- AlCuSe2 (P42/m, no. 84), +2.25% (001) biaxial strain, out-of-plane dimension fixed: SOGGA E_strained − E_unstrained 2.190 meV atom⁻¹, mean in-plane normal stress in the tension-positive convention 0.657 GPa